Within rVV10, a two-dimensional structure of ordered W₀.₅Mo₀.₅Te₂ [Cmm2] (1L) is found to have a cleavage energy Ecl of 0.42 J/m2. Within DFT (r2SCAN), the (100) surface of Mg₄LaIr₂ [P4₂/mnm] (4.2 Å thick layer) is found to have a D(E) averaged from about 0.2 eV below to about 0.2 eV above EF of 0.579 states/eV per atom. Within MACE-MPA-0+D3(BJ) (machine-learned potential), Sn₂ZnO₃ [Pmmn] (remark: without LO-TO splitting) is found to have a highest phonon wavenumber at q = 0 (without LO–TO splitting) of 519 cm^-1. Mn₅FeC₂ [Pmn2₁] was studied in MVS, where its D(E) averaged from about 0.4 eV below to about 0.4 eV above EF equals 1.140 states/eV per atom.